Sr2Zn3AlSn4 (space group P-4m2) by r2SCAN meta-GGA → Fermi-level density of states 0.18 per eV per atom
C15 LaRh2 by r2SCAN meta-GGA → Fermi-level density of states 0.41 per eV per atom
CInYb3 (space group Pm-3m) by r2SCAN meta-GGA → Fermi-level density of states 2.33 per eV per atom
HfInNb4 (space group Cmmm) by r2SCAN meta-GGA → Fermi-level density of states 0.70 per eV per atom
Bi2NTi6 (space group P-3m1) by r2SCAN meta-GGA → Fermi-level density of states 0.88 per eV per atom
CaIn2Mg5 (space group Immm) by r2SCAN meta-GGA → Fermi-level density of states 0.36 per eV per atom
CuGe3Sr2Zn4 (space group P-4m2) by r2SCAN meta-GGA → Fermi-level density of states 0.27 per eV per atom
Bi5Ca2In (space group Cmmm) by r2SCAN+rVV10 → Fermi-level density of states 0.56 per eV per atom
V2Ni9Al (space group P4/mmm) by r2SCAN meta-GGA → Fermi-level density of states 0.70 per eV per atom
IrMg13 (space group C2/m) by r2SCAN meta-GGA → Fermi-level density of states 0.31 per eV per atom
CoRh3Ti4 (space group P4/mmm) by r2SCAN meta-GGA → Fermi-level density of states 0.89 per eV per atom
Ca3Y (space group R-3m) by r2SCAN meta-GGA → Fermi-level density of states 1.00 per eV per atom
Al4Co3Fe (space group P4/mmm) by r2SCAN meta-GGA → Fermi-level density of states 0.22 per eV per atom
AuCu6Si2 (space group C2/m) by r2SCAN meta-GGA → Fermi-level density of states 0.25 per eV per atom
CuLa3Pd3 (space group C2/m) by r2SCAN meta-GGA → Fermi-level density of states 0.75 per eV per atom
CaPd6Al4 (space group P-6m2) by r2SCAN meta-GGA → Fermi-level density of states 0.29 per eV per atom